Crystal & Symmetry & Method & Result \\
\hline
Ba$_{2}$Pd$_{2}$Cu & C2/c, #15 & DFT (r2SCAN) & Pd–Cu nearest-neighbor distance 2.67 Å; Ba–Pd nearest-neighbor distance 3.15 Å \\
NdAsS & Pnma & DFT (r2SCAN) & mean Bader charge on neodymium atoms 1.85 e; mean Bader charge on arsenic atoms -0.54 e; mean Bader charge on sulfur atoms -1.31 e \\